Ca3RhZn3 (P-1), neutral Ca vacancy (7-fold site), 28-atom cell by DFT-r2SCAN => density of electronic states g(E) within roughly 0.4 eV on either side of the Fermi level 0.508 states/eV per atom
Cu₃Al (P6₃/mmc, No. 194) by HISS => density of electronic states g(E) within roughly 0.4 eV on either side of the Fermi level 0.230 states/eV per atom
WTiSiGe3 (C2) by r2SCAN+SOC => density of electronic states g(E) within roughly 0.4 eV on either side of the Fermi level 0.358 states/eV per atom
MgLa₃Pt₂AuIn₂ (Amm2, No. 38) by DFT-PBEsol => density of electronic states g(E) within roughly 0.4 eV on either side of the Fermi level 0.642 states/eV per atom
HfZr₂Ga₂ (P4/mbm, No. 127), substitutional aluminum impurity at the gallium site, 1 in 12 by DFT-HSE06 => density of electronic states g(E) within roughly 0.4 eV on either side of the Fermi level 0.823 states/eV per atom
In₁₂SnBi₃ (P4/mmm, No. 123), neutral indium vacancy (site 1 of 5), 32-atom cell by DFT-PBEsol (remark: doubtful) => density of electronic states g(E) within roughly 0.4 eV on either side of the Fermi level 0.475 states/eV per atom
Bi₃SeS₃ (P2₁/m, No. 11), substitutional antimony impurity at the selenium site, 1 in 4 by DFT-HSE06 => density of electronic states g(E) within roughly 0.4 eV on either side of the Fermi level 0.226 states/eV per atom
CdSn₃Se₄ (P4/mmm, No. 123), substitutional germanium impurity at the tin site (site 2 of 2), 1 in 12 by DFT-PBEsol => density of electronic states g(E) within roughly 0.4 eV on either side of the Fermi level 0.141 states/eV per atom
NbW3S7Se (P3m1) by rev-vdW-DF2 => density of electronic states g(E) within roughly 0.4 eV on either side of the Fermi level 0.216 states/eV per atom
SrPt3 (R-3m), neutral Sr vacancy (16-fold site), 36-atom cell by DFT-HSE06 => density of electronic states g(E) within roughly 0.4 eV on either side of the Fermi level 0.426 states/eV per atom
Y2Pt (Pnma), (001) surface, 17.4 Å film by r2SCAN+D3(BJ)-ATM => density of electronic states g(E) within roughly 0.4 eV on either side of the Fermi level 0.905 states/eV per atom
Ir₄InSe₈ (I-4m2, No. 119), substitutional platinum impurity at the iridium site, 1 in 8 by OFR2 => density of electronic states g(E) within roughly 0.4 eV on either side of the Fermi level 0.445 states/eV per atom